α-cristobalite SiO2(101) with 4.9 single silanols per nm², reaction La-O-H* + AlMe3 → La-O-AlMe2* + CH4 (next cycle's ligand exchange; following O-H* + LaCp3 → O-La(C5H5)2* + CpH and then O-La(C5H5)2* + H2O → O-La(C5H5)(OH)* + CpH and then O-La(C5H5)(OH)* + H2O → O-La(OH)2* + CpH; the grafted La is bonded to two O and two OH of the surface), 1.63 nm² cell by HSE06-D3(BJ)//r2SCAN+rVV10 (remark: the starting surface has a lower form) => computed energy gap of the unreacted thin slab including surface states 6.73 eV, vacuum-aligned highest occupied eigenvalue of the initial slab -7.96 eV, lowest unoccupied orbital energy of the unreacted slab on the vacuum scale -1.23 eV, computed thin-slab Eg at the TS including surface states 5.60 eV, computed post-reaction bandgap of the thin slab with surface states included and any volatile product desorbed 5.86 eV, top of the slab's occupied states referenced to vacuum after the step once any gaseous product has left -7.01 eV
NH2/NH-terminated β-Si3N4(0001) (6.0 and 6.0 nm⁻², respectively), reaction N-H* + SnCl4 → N-SnCl3* + HCl (first ligand exchange), cell area 1.50 nm² by HSE06-D3(BJ)//r2SCAN+rVV10 => computed energy gap of the unreacted thin slab including surface states 4.14 eV, vacuum-aligned highest occupied eigenvalue of the initial slab -4.87 eV, lowest unoccupied orbital energy of the unreacted slab on the vacuum scale -0.73 eV, computed post-reaction bandgap of the thin slab with surface states included and any volatile product desorbed 2.82 eV, top of the slab's occupied states referenced to vacuum after the step once any gaseous product has left -5.62 eV, slab ε_LUMO referenced to the vacuum level (after the step, any evolved gas removed) -2.81 eV
otherwise hydrogen-covered, 2×1-reconstructed (001) surface of silicon, reaction Br* + H* → HBr(g) (recombinative desorption) at facing atoms of two dimer rows (Si-Br and Si-H), cell area 2.36 nm² by HSE06-D3(BJ)//r2SCAN+rVV10 (remark: its k-points omit Γ, so the gap may be too wide) => computed energy gap of the unreacted thin slab including surface states 2.40 eV, vacuum-aligned highest occupied eigenvalue of the initial slab -5.73 eV, lowest unoccupied orbital energy of the unreacted slab on the vacuum scale -3.33 eV, computed post-reaction bandgap of the thin slab with surface states included and any volatile product desorbed 1.56 eV, top of the slab's occupied states referenced to vacuum after the step once any gaseous product has left -5.32 eV, slab ε_LUMO referenced to the vacuum level (after the step, any evolved gas removed) -3.76 eV